Calculations on Fe$_{7}$CoMnNi$_{5}$ (P4mm) with PET-OMat-S (machine-learned potential) yield a bulk elastic modulus of 141 GPa.

With MACE-MPA-0 (machine-learned potential), we obtain for ordered Ge$_{0.5}$Sn$_{0.5}$S$_{2}$ (I$\bar{4}$) a bulk elastic modulus of 18 GPa.

With MEAM (force field), we obtain for MnCoNi6 (P4/mmm) a bulk elastic modulus of 186 GPa.

Calculations on TlI (Cmcm) with rev-vdW-DF2 yield a bulk elastic modulus of 16 GPa. Measurements on it find a bulk modulus of 17.1 GPa.

Calculations on CsCl-type LaCd with PBEsol yield a bulk elastic modulus of 51 GPa.

Calculations on In3GaNAs3 (Pmm2) with PET-OMAD-S (machine-learned potential) yield a bulk elastic modulus of 68 GPa.

Calculations on LaFeS$_{3}$ (Pm$\bar{3}$m) with SevenNet-l3i5 (machine-learned potential) yield a bulk elastic modulus of 106 GPa.

Calculations on Ta$_{3}$Cr$_{3}$N$_{4}$ (P4mm) with PET-OMat-S (machine-learned potential) yield a bulk elastic modulus of 283 GPa.